Simulation summary

At the r²SCAN+rVV10 shifted to the HSE06 gap level, C4H12O3Si (P21/c, monoclinic) shows a long-wavelength index of refraction of 1.56, a high-frequency relative permittivity of 2.44, a n at 589 nm of 1.57, a static electronic birefringence of 0.024, a double refraction for 589 nm light of 0.025 and an Abbe number (νd) of 63.

At the r²SCAN shifted to the HSE06 gap level, PtSiSb (Pbca, orthorhombic) shows a long-wavelength index of refraction of 4.91, a high-frequency relative permittivity of 24.1, a n at 589 nm of 5.29, a static electronic birefringence of 0.368, a double refraction for 589 nm light of 1.160 and an optical absorption edge at 1 μm⁻¹ (direct transitions only) of 0.97 eV.

According to r²SCAN+rVV10 shifted to the HSE06 gap, C5H10Br2O2 (P21/c, monoclinic) has a long-wavelength index of refraction of 1.67, a high-frequency relative permittivity of 2.79, a n at 589 nm of 1.69, a static electronic birefringence of 0.100, a double refraction for 589 nm light of 0.108 and an Abbe number (νd) of 50.

At the r²SCAN shifted to the HSE06 gap level, Ag3(NO3)2(SCN) (P-1, triclinic) shows a long-wavelength index of refraction of 1.95, a high-frequency relative permittivity of 3.79, a n at 589 nm of 2.01, a static electronic birefringence of 0.341, a double refraction for 589 nm light of 0.382 and an Abbe number (νd) of 22.

According to r²SCAN shifted to the HSE06 gap+SOC, Tl2BeGeTe4 (I-42m, tetragonal) has a long-wavelength index of refraction of 3.62, a high-frequency relative permittivity of 13.1, a n at 589 nm of 3.91, a static electronic birefringence of 0.196, a double refraction for 589 nm light of 0.832 and an optical absorption edge at 1 μm⁻¹ (direct transitions only) of 1.00 eV.

At the r²SCAN shifted to the HSE06 gap level, LiCd4F10 (C2/m, monoclinic) shows a long-wavelength index of refraction of 1.62, a high-frequency relative permittivity of 2.61, a n at 589 nm of 1.65, a static electronic birefringence of 0.186, a double refraction for 589 nm light of 0.241 and an Abbe number (νd) of 20.

At the r²SCAN+U+rVV10 shifted to the HSE06 gap level, Cs3RbCo2Br8 (P-3m1) shows a long-wavelength index of refraction of 1.67, a high-frequency relative permittivity of 2.81, a n at 589 nm of 1.70, a static electronic birefringence of 0.042, a double refraction for 589 nm light of 0.047 and an Abbe number (νd) of 33.

According to r²SCAN shifted to the HSE06 gap, CsAg7S4 (P4/n, tetragonal) has a long-wavelength index of refraction of 2.68, a high-frequency relative permittivity of 7.20, a n at 589 nm of 3.07, a static electronic birefringence of 0.065, a double refraction for 589 nm light of 0.207 and an optical absorption edge at 1 μm⁻¹ (direct transitions only) of 1.43 eV.

At the r²SCAN+rVV10 shifted to the HSE06 gap level, Ge3Te2Se (Pmmn, orthorhombic) shows a long-wavelength index of refraction of 7.13, a high-frequency relative permittivity of 50.9, a n at 589 nm of 4.20, a static electronic birefringence of 0.997, a double refraction for 589 nm light of 1.064 and an optical absorption edge at 1 μm⁻¹ (direct transitions only) of 0.65 eV.

At the r²SCAN+rVV10 shifted to the HSE06 gap level, C23H14O3 (P-1, triclinic) shows a long-wavelength index of refraction of 1.87, a high-frequency relative permittivity of 3.51, a n at 589 nm of 1.96, a static electronic birefringence of 0.253, a double refraction for 589 nm light of 0.344 and an Abbe number (νd) of 12.

At the r²SCAN shifted to the HSE06 gap level, RbHgIrF6 (P312, trigonal) shows a long-wavelength index of refraction of 1.73, a high-frequency relative permittivity of 3.01, a n at 589 nm of 2.00, a static electronic birefringence of 0.296, a double refraction for 589 nm light of 0.636 and an optical absorption edge at 1 μm⁻¹ (direct transitions only) of 2.30 eV.

At the r²SCAN shifted to the HSE06 gap level, RaLa2PdO5 (P4/mbm, tetragonal) shows a long-wavelength index of refraction of 2.16, a high-frequency relative permittivity of 4.68, a n at 589 nm of 2.22, a static electronic birefringence of 0.054, a double refraction for 589 nm light of 0.067 and an Abbe number (νd) of 28.